Simulation summary

formula	space group	method	result
Sr2MgBi2	Cmc21	r2SCAN+rVV10	hole effective mass along [001] 0.34 m_e; hole effective mass along the b axis 0.66 m_e; effective mass of holes in the a direction 0.95 m_e
SrCa2BiP	P4/mmm	r2SCAN+rVV10	in-plane (ab) hole effective mass 0.29 m_e; hole effective mass along [001] 0.31 m_e
Na3Ca2SbS6	C2/m	r2SCAN meta-GGA	effective hole mass along a direction tilted 16° from the normal to the a–b plane 1.2 m_e; hole effective mass along the b axis 2.9 m_e; effective mass of holes at 16° to the a-axis 4.6 m_e
Cs$_{3}$Pa$_{2}$UAs$_{6}$	C2/m	r2SCAN+rVV10	effective mass of holes in the a direction 1.4 m_e; hole effective mass along the b axis 1.8 m_e; m$_{h}$* (⊥ ab plane) 9.0 m_e
SrNi$_{2}$(PO$_{4}$)$_{2}$	P$\bar{1}$	r2SCAN+U	hole effective mass m$_{h}$* at 27° from [001] 13 m_e; effective mass of holes at 25° to the a-axis 41 m_e
CsMnICl$_{2}$	R$\bar{3}$m	r2SCAN+U+rVV10	in-plane (ab) hole effective mass 1.1 m_e
Ra$_{3}$Ti$_{2}$O$_{7}$	I4/mmm	r2SCAN meta-GGA	in-plane (ab) hole effective mass 2.4 m_e; hole effective mass along [001] 2.5 m_e
Pb$_{2}$As$_{2}$O$_{7}$ (lead pyroarsenate)	C2/m	r2SCAN meta-GGA	hole effective mass along the b axis 0.60 m_e; hole effective mass at 11 degrees from the direction perpendicular to the bc plane 1.0 m_e; hole effective mass m$_{h}$* at 11° from [001] 2.5 m_e
LiTlS$_{2}$	I$\bar{4}$2d	r2SCAN meta-GGA	in-plane (ab) hole effective mass 1.1 m_e; hole effective mass along [001] 1.1 m_e
C$_{14}$H$_{10}$CdN$_{12}$S$_{2}$	P2$_{1}$/c	r2SCAN+rVV10	hole effective mass along [001] 2.1 m_e; hole effective mass along the b axis 4.2 m_e
FeCrO$_{2}$Cl$_{2}$	Pmm2	r2SCAN+U+rVV10	hole effective mass along the b axis 0.50 m_e; effective mass of holes in the a direction 4.8 m_e
Ba$_{2}$Sr$_{2}$CaTi$_{5}$O$_{15}$	Pm	r2SCAN meta-GGA	hole effective mass along the b axis 1.0 m_e; hole effective mass at 19° from [10$\bar{1}$] 1.2 m_e; hole effective mass at 18° from [101] 29 m_e
C$_{24}$H$_{16}$Cl$_{2}$CuN$_{2}$O$_{4}$	P$\bar{1}$	r2SCAN+rVV10	[1$\bar{1}$0] hole mass 17 m_e
C$_{8}$H$_{12}$NNaO$_{10}$	P$\bar{1}$	r2SCAN+rVV10	effective mass of holes at 3° to the a-axis 7.0 m_e
hexagonal yttrium indate	P6$_{3}$cm	r2SCAN meta-GGA	in-plane (ab) hole effective mass 3.8 m_e; hole effective mass along [001] 1.5 m_e
Pb$_{3}$Te$_{2}$I$_{2}$	C2/m	r2SCAN+rVV10	hole effective mass along the b axis 0.11 m_e; effective mass of holes at 12° to the a-axis 0.31 m_e; effective hole mass along a direction tilted 12° from the normal to the a–b plane 6.2 m_e
NiNb$_{2}$O$_{6}$ (nickel(II) niobate)	P1	r2SCAN+U	[1$\bar{1}$0] hole mass 0.70 m_e; hole effective mass at 3° from [11$\bar{1}$] 11 m_e
CsCoInF$_{6}$	Imma	r2SCAN+U	effective mass of holes in the a direction 3.2 m_e; hole effective mass along [001] 39 m_e
CeB12H12	P31c	r2SCAN meta-GGA	in-plane (ab) hole effective mass 37 m_e; hole effective mass along [001] 17 m_e
TlV4O8	Cm	r2SCAN+U	hole effective mass along the b axis 3.9 m_e; effective hole mass along a direction tilted 6° from the normal to the a–b plane 8.1 m_e; effective mass of holes at 6° to the a-axis 47 m_e
CdHfTeO6	P-31c	r2SCAN meta-GGA	in-plane (ab) hole effective mass 2.5 m_e; hole effective mass along [001] 3.4 m_e
DyPS₄	I4₁/acd	r2SCAN meta-GGA	in-plane (ab) hole effective mass 2.1 m_e; hole effective mass along [001] 1.0 m_e
C12H13N3O3	P-1	r2SCAN+rVV10	effective mass of holes in the a direction 2.3 m_e; effective hole mass along a direction tilted 9° from the normal to the a–b plane 33 m_e
As$_{2}$OS$_{2}$	P1	r2SCAN+rVV10	hole effective mass m$_{h}$* at 10° from [010] 0.25 m_e; hole effective mass at 31 degrees from the direction perpendicular to the bc plane 1.4 m_e; hole effective mass at 5° from [1$\bar{1}$1] 2.4 m_e